monoclinic Nb₂ZrZnO₈ (P2, No. 3), niobium-on-zirconium antisite defect | r2SCAN with HSE06 band edges | unpaired-electron count n_unp at a net charge of +1 0.00 | unpaired-electron count n_unp at a net charge of 0 1 | unpaired-electron count n_unp at a net charge of -1 2
CmSi2 (I41/amd), (112) surface, ending in Si over Cm | r²SCAN | surface energy 0.80 J m-2
CrVO4-type indium(III) phosphate (Cmcm, No. 63), oxygen-site nitrogen, on the 8g position, fractional coordinates 0.24, 0.47, 0.25 | r2SCAN with HSE06 band edges | ZPL energy for hole capture by the -1 charge state 2.33 eV | Franck–Condon shift for hole capture at charge -1 1.20 eV | mean energy of the phonons coupled to hole capture by a centre of charge -1 71 meV | lower-bound Huang-Rhys factor for capture of a hole by the defect with charge -1 16.9 | classical NMP hole-capture barrier (initial charge state -1) 0.27 eV | PL band maximum ħω_max for radiative capture of a VBM hole in charge state -1 1.13 eV
tetragonal Ga₂BiS₄ (P4/nnc, No. 126), sulfur-site oxygen, Δμ at the growth limit of lowest defect ΔH_f | r2SCAN with HSE06 band edges (remark: further charges may be stable) | defect formation energy at mid-gap 0.69 eV